Relaxed structures from a DFT study of Ga on In's site at the In core of the 90° Shockley partial in InP (F-43m)

They can include metastable forms and reference structures, such as a clean host or a free molecule. Learned potentials proposed many of the starting structures, and made any amorphous part.

The defect in the dipole's cell (GaIn287P288, charge +2), relaxed in r2SCAN:
576
Lattice="20.4103 -20.5032 0.021 22.9027 20.5032 -0.0398 0 0 16.707" pbc="T T T"
In 23.606 -16.653 0.02
P 16.278 -14.092 0.014
P 23.506 -14.096 0.012
In 18.698 -13.239 0.012
P 11.414 -10.671 0.026
P 28.3 -7.251 0.001
In 8.946 -6.378 0.022
In 30.704 -6.427 0.02
P 30.783 -3.862 0.006
P 37.698 -3.926 -0.001
P 8.849 -3.82 0.023
In 3.966 -2.978 0.013
In 1.123 0.43 0.007
P 36.879 2.935 -0.004
In 17.382 3.913 -0.012
In 39.293 3.851 -0.024
P 17.442 6.45 0
P 24.594 6.424 -0.012
P 31.878 6.359 0.039
In 34.303 7.246 -0.004
In 19.835 7.292 -0.009
In 27.017 7.268 -0.002
P 12.65 9.79 -0.019
P 19.842 9.839 0.001
P 27.05 9.828 -0.006
In 15.042 10.634 0.028
In 22.239 10.7 -0.011
In 29.469 10.681 0.01
P 29.438 13.245 -0.01
P 22.186 13.256 -0.015
In 17.395 14.03 -0.006
In 24.59 14.108 -0.019
P 24.46 16.664 -0.035
In 19.645 17.496 -0.029
P 3.557 -0.437 0.071
In 8.167 0.419 0.061
In 14.528 0.597 0.119
In 31.863 3.78 0.112
P 15.008 13.179 0.085
In 33.187 -3.085 0.287
P 33.935 -0.614 0.903
In 12.062 0.605 1.457
P 36.008 -0.627 1.744
P 12.751 -3.723 1.939
In 12.667 -6.308 2.037
In 15.272 -2.933 2.038
P 30.042 -0.495 2.002
P 15.906 -0.444 2.035
P 22.944 -0.426 2.028
In 40.864 0.45 2.047
In 25.387 0.452 1.976
P 11.428 3.042 2.026
In 6.74 3.901 2.047
In 13.782 3.959 2.032
In 9.053 7.302 2.033
P 17.627 -17.506 2.095
In 20.035 -16.646 2.104
P 19.91 -14.091 2.1
P 27.079 -14.058 2.077
In 15.026 -13.27 2.103
In 22.314 -13.238 2.099
P 15.033 -10.688 2.099
P 22.282 -10.68 2.091
P 29.445 -10.665 2.078
In 31.858 -9.893 2.082
In 10.211 -9.772 2.119
In 17.459 -9.824 2.091
In 24.68 -9.816 2.091
P 31.847 -7.358 2.089
P 17.512 -7.252 2.083
P 24.717 -7.26 2.084
P 10.23 -7.183 2.105
In 19.942 -6.409 2.083
In 27.116 -6.412 2.085
P 27.222 -3.855 2.071
P 5.224 -3.818 2.113
P 20.095 -3.846 2.077
In 36.517 -3.139 2.103
In 22.522 -2.968 2.068
In 29.622 -3.037 2.091
In 7.643 -2.926 2.148
In 4.784 0.434 2.149
In 18.278 0.432 2.066
P 4.385 2.977 2.082
P 18.512 2.985 2.069
P 25.702 2.998 2.056
In 35.543 3.718 2.082
In 28.16 3.827 2.069
In 20.906 3.863 2.071
P 35.504 6.316 2.072
P 21.005 6.417 2.079
P 28.238 6.394 2.08
P 13.842 6.484 2.077
In 30.673 7.237 2.133
In 16.247 7.278 2.085
In 23.407 7.288 2.08
P 16.247 9.818 2.112
P 23.436 9.845 2.08
P 30.702 9.819 2.098
In 18.639 10.672 2.09
In 25.848 10.7 2.082
P 18.59 13.222 2.093
P 25.812 13.262 2.074
In 20.976 14.093 2.077
In 28.227 14.124 2.081
P 20.845 16.648 2.061
In 23.233 17.516 2.055
P 22.867 20.064 2.06
In 34.227 -6.535 2.22
P 7.242 -0.385 2.277
P 33.029 2.884 2.25
P 34.168 -3.998 2.409
In 32.348 0.416 2.648
P 12.336 -0.418 3.854
In 28.821 0.43 4.035
In 37.091 0.428 3.994
In 11.636 -2.889 4.091
P 26.43 -0.432 4.124
P 39.574 -0.435 4.061
In 14.724 0.426 4.1
In 21.819 0.444 4.15
P 14.936 2.983 4.099
In 39.29 3.839 4.136
In 17.325 3.852 4.139
In 24.503 3.865 4.15
In 10.248 3.97 4.101
P 10.251 6.501 4.121
P 24.447 16.654 4.148
In 19.644 17.529 4.137
P 21.231 -17.518 4.191
In 23.626 -16.657 4.196
P 16.273 -14.103 4.186
P 23.505 -14.104 4.187
In 18.692 -13.242 4.184
In 25.895 -13.243 4.18
P 11.417 -10.682 4.199
P 18.67 -10.678 4.179
P 25.852 -10.693 4.177
In 28.246 -9.86 4.171
In 13.829 -9.774 4.177
In 21.085 -9.829 4.178
P 21.134 -7.268 4.171
P 28.247 -7.321 4.172
P 13.857 -7.185 4.157
In 30.663 -6.593 4.186
In 16.309 -6.381 4.17
In 23.54 -6.4 4.169
In 9.029 -6.25 4.194
P 30.641 -4.069 4.163
P 37.708 -3.899 4.204
P 16.431 -3.812 4.164
P 23.68 -3.841 4.159
P 9.071 -3.639 4.2
In 3.946 -2.989 4.193
In 18.902 -2.984 4.163
In 26.087 -2.979 4.157
P 19.392 -0.452 4.171
P 3.576 -0.441 4.212
In 1.158 0.436 4.171
P 29.35 2.949 4.182
P 22.08 2.995 4.159
P 36.85 2.971 4.152
P 7.876 3.098 4.154
P 17.412 6.401 4.17
P 24.612 6.425 4.162
P 31.874 6.351 4.245
In 34.306 7.232 4.167
In 12.648 7.307 4.157
In 19.809 7.263 4.164
In 27.033 7.284 4.165
P 12.642 9.838 4.172
P 19.83 9.814 4.173
P 27.078 9.852 4.166
In 15.052 10.625 4.206
In 22.227 10.686 4.169
In 29.5 10.73 4.177
P 22.179 13.241 4.165
P 29.509 13.313 4.162
In 17.398 14.05 4.187
In 24.581 14.098 4.16
In 31.846 3.771 4.333
P 15.029 13.161 4.263
In 8.344 0.585 4.407
In 32.927 -3.123 4.488
P 32.249 -0.634 5.126
In 10.871 0.652 5.62
P 30.168 -0.631 5.945
P 36.125 -0.501 6.137
In 13.789 3.899 6.147
P 20.099 -3.847 6.248
In 29.583 -3.126 6.235
In 18.226 0.436 6.237
In 40.825 0.435 6.153
In 25.346 0.465 6.245
P 18.471 2.985 6.244
P 11.416 3.084 6.176
In 20.89 3.854 6.243
In 28.124 3.857 6.243
P 13.836 6.436 6.234
In 9.058 7.297 6.223
In 23.403 7.275 6.249
P 25.808 13.247 6.247
In 20.976 14.098 6.25
In 28.222 14.104 6.245
P 20.84 16.656 6.229
In 23.229 17.525 6.233
P 22.86 20.075 6.204
P 17.603 -17.516 6.268
In 20.02 -16.658 6.275
P 19.899 -14.1 6.274
P 27.083 -14.06 6.282
In 15.068 -13.223 6.274
In 22.306 -13.247 6.274
P 15.049 -10.653 6.262
P 22.274 -10.689 6.268
P 29.449 -10.667 6.262
In 31.856 -9.877 6.292
In 10.213 -9.775 6.286
In 17.473 -9.81 6.268
In 24.672 -9.826 6.261
P 24.705 -7.273 6.259
P 31.847 -7.338 6.299
P 10.228 -7.183 6.282
P 17.52 -7.244 6.258
In 19.949 -6.407 6.259
In 27.106 -6.443 6.262
In 12.663 -6.313 6.268
P 27.187 -3.891 6.255
P 5.214 -3.843 6.271
P 12.728 -3.717 6.28
In 15.239 -2.995 6.283
In 22.527 -2.973 6.251
In 36.509 -3.048 6.276
In 7.626 -2.944 6.267
P 15.755 -0.452 6.269
P 22.929 -0.431 6.262
In 4.672 0.433 6.335
P 4.391 2.984 6.27
P 25.679 3.008 6.251
In 35.637 3.843 6.281
In 6.754 3.898 6.264
P 20.994 6.408 6.253
P 28.227 6.417 6.263
P 35.554 6.404 6.258
In 16.233 7.265 6.253
In 30.659 7.265 6.309
P 16.243 9.805 6.293
P 23.432 9.833 6.255
P 30.697 9.84 6.274
In 18.638 10.656 6.261
In 25.846 10.687 6.254
P 18.596 13.204 6.266
In 34.238 -6.526 6.367
P 7.065 -0.441 6.377
P 33.216 2.94 6.432
P 34.192 -3.984 6.484
In 33.844 0.464 6.821
P 10.859 -0.344 8.149
In 29.126 0.437 8.187
In 37.363 0.404 8.171
In 28.271 -9.808 8.346
P 13.887 -7.226 8.337
In 23.546 -6.399 8.349
P 23.693 -3.837 8.339
In 18.93 -2.994 8.343
In 26.101 -2.957 8.337
In 11.303 -2.896 8.301
P 39.751 -0.453 8.284
P 26.635 -0.429 8.254
In 21.745 0.445 8.335
P 36.878 2.936 8.348
P 7.934 2.987 8.337
P 22.055 2.991 8.337
P 29.386 2.978 8.308
P 14.906 3.147 8.326
In 10.259 3.943 8.258
In 17.361 3.904 8.334
In 24.481 3.871 8.336
In 39.291 3.853 8.329
P 17.415 6.438 8.35
P 24.592 6.425 8.345
P 10.25 6.471 8.312
In 12.659 7.245 8.335
In 19.821 7.278 8.343
P 12.653 9.783 8.345
P 27.054 9.834 8.349
In 22.232 10.693 8.343
P 22.184 13.25 8.339
P 29.453 13.261 8.344
In 17.394 14.028 8.349
In 24.59 14.105 8.335
P 24.464 16.662 8.32
In 19.642 17.494 8.325
P 21.224 -17.518 8.364
In 23.618 -16.652 8.372
P 16.277 -14.091 8.366
P 23.509 -14.095 8.362
In 18.697 -13.237 8.365
In 25.888 -13.198 8.354
P 11.414 -10.669 8.381
P 18.671 -10.674 8.358
P 25.871 -10.65 8.351
In 13.838 -9.804 8.358
In 21.087 -9.825 8.356
P 21.136 -7.263 8.35
P 28.301 -7.257 8.351
In 8.965 -6.357 8.372
In 16.328 -6.399 8.358
In 30.703 -6.428 8.374
P 30.783 -3.864 8.359
P 37.696 -3.929 8.353
P 8.884 -3.786 8.374
P 16.472 -3.827 8.359
In 3.972 -2.979 8.369
P 3.553 -0.44 8.434
P 19.316 -0.449 8.353
In 1.12 0.432 8.363
In 8.31 0.433 8.404
In 15.064 0.674 8.379
P 31.879 6.36 8.394
In 34.304 7.248 8.35
In 27.017 7.271 8.353
P 19.833 9.827 8.354
In 15.043 10.631 8.384
In 29.475 10.692 8.364
P 15.007 13.176 8.441
In 31.864 3.78 8.466
In 33.186 -3.086 8.64
P 33.934 -0.615 9.255
P 36.007 -0.628 10.097
P 12.734 -3.737 10.32
In 25.382 0.45 10.336
In 11.542 0.661 10.35
P 17.626 -17.506 10.446
P 27.079 -14.058 10.43
In 22.315 -13.239 10.449
P 22.283 -10.682 10.442
P 29.444 -10.663 10.432
In 31.858 -9.894 10.441
In 17.46 -9.83 10.45
In 24.681 -9.819 10.442
P 31.846 -7.359 10.444
P 24.72 -7.264 10.435
In 19.946 -6.413 10.441
In 27.118 -6.417 10.435
In 12.661 -6.33 10.402
P 27.226 -3.86 10.423
P 20.099 -3.85 10.438
In 15.233 -2.963 10.422
In 22.527 -2.973 10.425
In 29.623 -3.038 10.443
P 30.048 -0.497 10.355
P 22.936 -0.431 10.4
In 40.854 0.449 10.396
P 4.4 2.981 10.434
P 18.466 2.983 10.425
P 25.699 2.995 10.409
P 11.36 3.15 10.42
In 35.543 3.718 10.435
In 28.159 3.826 10.422
In 6.756 3.903 10.409
In 20.883 3.857 10.424
P 35.505 6.316 10.425
P 13.831 6.426 10.446
P 20.988 6.41 10.434
P 28.237 6.393 10.434
In 9.047 7.306 10.392
In 23.396 7.283 10.434
P 23.432 9.841 10.434
In 18.631 10.658 10.445
In 25.845 10.701 10.436
P 18.585 13.21 10.447
P 25.817 13.264 10.428
In 20.971 14.085 10.43
In 28.233 14.13 10.435
P 20.842 16.641 10.413
In 23.229 17.511 10.406
P 22.852 20.058 10.405
In 20.035 -16.646 10.453
P 19.91 -14.092 10.45
In 15.027 -13.27 10.456
P 15.033 -10.688 10.451
In 10.209 -9.774 10.473
P 17.517 -7.259 10.451
P 10.223 -7.182 10.463
P 5.238 -3.809 10.467
In 36.516 -3.141 10.456
In 7.657 -2.91 10.497
In 4.812 0.44 10.487
In 18.195 0.439 10.452
In 13.785 3.893 10.498
In 30.672 7.237 10.486
In 16.231 7.255 10.451
P 16.238 9.796 10.467
P 30.7 9.82 10.452
In 34.227 -6.536 10.575
P 7.292 -0.363 10.594
P 15.701 -0.399 10.559
P 33.031 2.884 10.603
P 34.167 -4 10.762
In 32.351 0.416 11.002
In 37.09 0.427 12.348
P 12.487 -0.428 12.415
P 39.572 -0.437 12.414
In 28.826 0.429 12.386
P 21.23 -17.518 12.539
In 23.626 -16.656 12.545
P 16.274 -14.105 12.538
P 23.503 -14.104 12.538
In 18.694 -13.248 12.537
In 25.893 -13.244 12.536
P 18.674 -10.686 12.533
P 25.851 -10.694 12.53
In 28.244 -9.859 12.526
In 13.831 -9.781 12.533
In 21.088 -9.834 12.531
P 21.14 -7.274 12.524
P 28.247 -7.321 12.526
P 13.86 -7.192 12.517
In 30.661 -6.59 12.538
In 16.308 -6.375 12.53
In 23.545 -6.405 12.522
P 30.641 -4.067 12.516
P 16.427 -3.801 12.529
P 23.686 -3.848 12.512
In 3.945 -2.987 12.544
In 18.9 -2.983 12.517
In 26.091 -2.984 12.508
In 11.639 -2.932 12.488
P 3.564 -0.442 12.528
P 19.308 -0.44 12.547
P 26.438 -0.437 12.473
In 1.149 0.436 12.507
In 21.761 0.44 12.499
P 14.914 2.845 12.516
P 29.351 2.948 12.533
P 22.067 2.988 12.504
P 36.85 2.97 12.505
P 7.867 3.097 12.525
In 17.297 3.814 12.526
In 39.289 3.838 12.487
In 24.494 3.86 12.498
P 17.388 6.369 12.533
P 24.606 6.421 12.513
P 10.242 6.536 12.494
In 19.79 7.244 12.524
In 34.306 7.231 12.52
In 12.654 7.295 12.528
In 27.029 7.282 12.517
P 12.644 9.828 12.525
P 19.821 9.799 12.528
P 27.076 9.852 12.519
In 22.218 10.677 12.523
In 29.499 10.731 12.532
P 22.175 13.234 12.517
P 29.509 13.317 12.518
In 17.397 14.046 12.54
In 24.578 14.095 12.513
P 24.446 16.651 12.498
In 19.642 17.527 12.489
P 11.417 -10.683 12.552
In 9.029 -6.246 12.557
P 37.707 -3.903 12.557
P 9.068 -3.626 12.564
Ga 14.707 0.458 12.568
In 10.21 4.02 12.556
P 31.875 6.35 12.598
In 15.052 10.62 12.563
P 15.028 13.156 12.616
In 8.401 0.587 12.735
In 31.848 3.771 12.686
In 32.927 -3.123 12.841
P 32.252 -0.633 13.48
In 10.873 0.604 14.099
P 30.171 -0.63 14.298
P 36.128 -0.5 14.493
In 40.829 0.434 14.504
P 17.602 -17.517 14.619
In 20.019 -16.661 14.626
P 19.9 -14.103 14.628
P 27.075 -14.061 14.638
In 15.07 -13.228 14.627
In 22.306 -13.25 14.628
P 15.051 -10.659 14.616
P 22.275 -10.691 14.622
P 29.444 -10.656 14.622
In 31.854 -9.872 14.641
In 10.213 -9.777 14.639
In 17.476 -9.816 14.618
In 24.673 -9.828 14.616
P 17.527 -7.251 14.604
P 24.706 -7.274 14.614
P 31.846 -7.334 14.65
P 10.229 -7.185 14.639
In 19.954 -6.408 14.608
In 27.107 -6.443 14.616
In 12.668 -6.321 14.63
P 27.189 -3.891 14.61
P 5.208 -3.841 14.623
P 20.102 -3.85 14.596
In 29.584 -3.124 14.59
In 22.527 -2.977 14.599
In 36.51 -3.048 14.629
In 7.613 -2.92 14.633
In 15.238 -2.89 14.622
P 22.926 -0.434 14.585
P 15.604 -0.329 14.615
In 18.091 0.441 14.627
In 25.342 0.463 14.583
P 4.373 2.985 14.623
P 18.483 2.976 14.605
P 25.678 3.006 14.596
P 11.413 3.061 14.562
In 13.812 3.846 14.594
In 20.892 3.85 14.594
In 35.638 3.842 14.635
In 6.736 3.895 14.635
In 28.122 3.856 14.592
P 13.836 6.397 14.586
P 20.994 6.405 14.606
P 28.226 6.415 14.613
P 35.554 6.402 14.611
In 9.046 7.31 14.601
In 16.227 7.25 14.624
In 23.401 7.273 14.601
P 16.24 9.794 14.648
P 23.431 9.831 14.607
P 30.697 9.838 14.626
In 18.634 10.652 14.617
In 25.844 10.685 14.606
P 18.595 13.201 14.618
P 25.804 13.246 14.599
In 20.975 14.097 14.602
In 28.217 14.106 14.6
P 20.84 16.656 14.58
In 23.228 17.525 14.584
P 22.865 20.076 14.551
In 34.238 -6.525 14.719
P 12.746 -3.728 14.652
P 7.026 -0.421 14.664
In 4.642 0.432 14.652
In 30.659 7.263 14.661
P 34.193 -3.983 14.837
P 33.216 2.939 14.785
In 33.846 0.464 15.175
P 10.549 -0.45 16.424
In 29.123 0.438 16.538
In 37.368 0.404 16.526
In 11.262 -2.921 16.634
P 39.758 -0.451 16.64
P 26.631 -0.427 16.598
P 21.215 -17.521 16.719
In 25.885 -13.197 16.712
P 18.672 -10.675 16.711
P 25.87 -10.649 16.708
In 13.84 -9.807 16.711
In 21.087 -9.825 16.71
In 28.268 -9.801 16.706
P 21.136 -7.263 16.702
P 13.894 -7.233 16.691
In 16.328 -6.385 16.69
In 23.545 -6.397 16.702
P 16.473 -3.821 16.668
P 23.691 -3.835 16.691
In 18.925 -2.986 16.687
In 26.099 -2.955 16.69
P 19.344 -0.451 16.654
In 21.755 0.446 16.658
P 7.924 2.988 16.696
P 22.068 2.992 16.685
P 29.384 2.978 16.66
P 15.008 3.105 16.69
In 10.272 3.916 16.665
In 24.488 3.871 16.686
P 10.249 6.456 16.665
In 12.654 7.252 16.673
